{"compound": "regular Ge–Ge bond near the Ge(001)/GeO2 interface", "system": "1.1 Å into the Ge from interface 1", "method": "HSE06", "remark": "one site in one model; shallow levels aren't counted", "q for all EF within the Ge band gap [e]": 0.00}